DFT results

Compound; Case; Functional; Remark; Initial-state O 1s binding-energy shift (relative to its element's mean in the defect-free film) [eV]; Initial-state O 1s binding-energy shift (relative to the same atom without the defect) [eV]
InGaZnO4 (amorphous); "O atom (bonded to 2 In and 1 Ga; 3.54 Å from the defect) at an O vacancy (charge 0; the missing O was bonded to 3 In and 1 Zn; nearest metals In at 1.7 Å, Zn at 1.7 Å, In at 2.3 Å, In at 2.6 Å and Ga at 3.6 Å)"; DFT-r2SCAN; "not checked against measurements; a learned potential made the glass; with the core hole its sign may differ"; -0.15; -0.05